r2SCAN predicts that ScHf6N in C2/c, No. 15 has an elongation of the equilibrium shape of 1.02, a flatness of the equilibrium shape of 1.03, a share of the equilibrium shape on its main form of face of 17 %, a mean surface energy of the equilibrium shape of 2.01 J/m², a formation energy of a 5 nm particle of -0.199 eV per atom and a sphericity of the equilibrium shape of 0.96.